Compound  Case  Method  Electron affinity (EA) [eV]
vacancy-ordered double perovskite Cl6Cs2Sn  (1 1 0) slab, 11.0 Å thick film  vdW-DF-cx  4.44